AuSn2Bi (C2/m) was studied in WC, where its density of states within about 0.4 eV of the Fermi level equals 0.514 states/eV per atom.

Sr2MgAlIn2 (Cm) was studied in HSE06, where its density of states within about 0.4 eV of the Fermi level equals 0.356 states/eV per atom and its energy of mixing from Sr2MgIn3 and Sr2MgAl3 in the Cm structure equals -3.672 meV/atom.

Within PBEsol, Co2Pt8ZnCd (I4/mmm) (at 5 GPa) is found to have a density of states within about 0.4 eV of the Fermi level of 0.819 states/eV per atom, a spin polarisation near the Fermi level of -24.79 % and a largest spin moment on one atom of 1.969 μB.

HfTaNb7 (Cm) was studied in r²SCAN, where its density of states within about 0.4 eV of the Fermi level equals 1.340 states/eV per atom, its highest zone-centre vibration of the computed cell equals 190.2 cm⁻¹ and its energy of mixing from Ta2Nb7 and Hf2Nb7 in the C2/m structure equals 6.577 meV/atom.

Within BEEF-vdW, Cu3AuAg (C2/c) is found to have a density of states within about 0.4 eV of the Fermi level of 0.290 states/eV per atom.

Ta4Au (Fmmm) was studied in HSE06, where its density of states within about 0.4 eV of the Fermi level equals 0.736 states/eV per atom.

Within r2SCAN+SOC, ZrTaSi (I4/mmm) is found to have a density of states within about 0.4 eV of the Fermi level of 0.478 states/eV per atom.

Within r2SCAN+rVV10+SOC, Nb3Mo2 (Fmmm) is found to have a density of states within about 0.4 eV of the Fermi level of 0.820 states/eV per atom.

Within r2SCAN+SOC, ZrScRh10 (C2/m) is found to have a density of states within about 0.4 eV of the Fermi level of 1.074 states/eV per atom.

Within r2SCAN+SOC, YPt2Pd (Cmmm) is found to have a density of states within about 0.4 eV of the Fermi level of 0.656 states/eV per atom.

Nb2PtCu (C2/m) was studied in r2SCAN+rVV10, where its density of states within about 0.4 eV of the Fermi level equals 0.663 states/eV per atom.

Within PBEsol, TiO (P-6m2) is found to have a density of states within about 0.4 eV of the Fermi level of 0.098 states/eV per atom.

Mg2HfZr3In6 (I4mm) (at a pressure of 1.5 GPa) was studied in AM05, where its density of states within about 0.4 eV of the Fermi level equals 0.568 states/eV per atom.

Y4Ir2AgAuC2 (I4/mmm) was studied in vdW-DF-cx, where its density of states within about 0.4 eV of the Fermi level equals 0.367 states/eV per atom.

GeP (C2/m) was studied in r2SCAN+rVV10, where its density of states within about 0.4 eV of the Fermi level equals 0.047 states/eV per atom.

Ti3AsN2 (P63/mmc) (fixed Ti3AuN2 cell) was studied in MS2 (remark: doubtful: the average over energy may be far from the value at the Fermi level itself, and can even change the other way), where its density of states within about 0.4 eV of the Fermi level equals 0.611 states/eV per atom.

InAs (P63/mmc) was studied in PBEsol+D3(BJ), where its density of states within about 0.4 eV of the Fermi level equals 0.403 states/eV per atom.

LaY2Rh3C6 (C2) was studied in PBEsol (remark: doubtful: it relaxed to a cell whose proportions differ from the given one's by over 8%), where its density of states within about 0.4 eV of the Fermi level equals 0.228 states/eV per atom, its shear modulus (Hill average) equals 73.63 GPa, its Young's modulus (Hill average) equals 191.4 GPa, its highest zone-centre vibration of the computed cell equals 1425 cm⁻¹, its energy of mixing from YRhC2 and LaRhC2 in the Amm2 structure equals 16.72 meV/atom and its Poisson's ratio (Hill average) equals 0.300.

Within r²SCAN, Ba8Cu3Au (C2/m) is found to have a density of states within about 0.4 eV of the Fermi level of 0.917 states/eV per atom, a highest zone-centre vibration of the computed cell of 98.58 cm⁻¹ and an energy of mixing from Ba2Cu and Ba2Au in the I4/mmm structure of 0.361 meV/atom.

TiMo2Zr6N3 (C2/m) was studied in LDA, where its density of states within about 0.4 eV of the Fermi level equals 0.704 states/eV per atom.

Within AM05, CuAuSb4 (Fdd2) is found to have a density of states within about 0.4 eV of the Fermi level of 0.426 states/eV per atom and an energy of mixing from CuSb2 and AuSb2 in the Pnnm structure of -1.623 meV/atom.

Within vdW-DF-cx, Sn3TeSe8 (R-3m) (applied [11-20]–[0001] shear of +2.25%) is found to have a density of states within about 0.4 eV of the Fermi level of 0.272 states/eV per atom, an energy relative to the unstrained cell of 0.094 meV/atom and a shear stress of 0.255 GPa.

rock-salt TaO was studied in HSE06, where its density of states within about 0.4 eV of the Fermi level equals 0.501 states/eV per atom.

Within PBEsol, Al5N2Sb3 (Imm2) is found to have a density of states within about 0.4 eV of the Fermi level of 0.237 states/eV per atom and a highest zone-centre vibration of the computed cell of 653.5 cm⁻¹.

Within rMS-RPBEl, Ti4NbVSi4 (P4/m) is found to have a density of states within about 0.4 eV of the Fermi level of 0.559 states/eV per atom.

Within r²SCAN, Ga7P3N3Sb (R3m) is found to have a density of states within about 0.4 eV of the Fermi level of 0.097 states/eV per atom.

cubic SiP2 was studied in LDA, where its density of states within about 0.4 eV of the Fermi level equals 0.129 states/eV per atom.

Ir5Co (P4/mmm) was studied in optPBE-vdW, where its density of states within about 0.4 eV of the Fermi level equals 1.155 states/eV per atom, its spin polarisation near the Fermi level equals -6.22 % and its largest spin moment on one atom equals 1.270 μB.

ZnWSe4 (C2/c) was studied in rVV10, where its density of states within about 0.4 eV of the Fermi level equals 0.291 states/eV per atom.

Within BEEF-vdW, LaTa2Ru3 (P4/mmm) is found to have a density of states within about 0.4 eV of the Fermi level of 0.650 states/eV per atom.

In3Cr2NiO6 (C2/m) was studied in r²SCAN (remark: not the ground state), where its density of states within about 0.4 eV of the Fermi level equals 0.380 states/eV per atom, its spin polarisation near the Fermi level equals 92.67 %, its highest zone-centre vibration of the computed cell equals 573.6 cm⁻¹, its largest spin moment on one atom equals 2.445 μB and its energy of mixing from InCrO2 and InNiO2 in the R-3m structure equals -10.32 meV/atom.

ScPdAg (Fmm2) was studied in r2SCAN+SOC, where its density of states within about 0.4 eV of the Fermi level equals 0.516 states/eV per atom.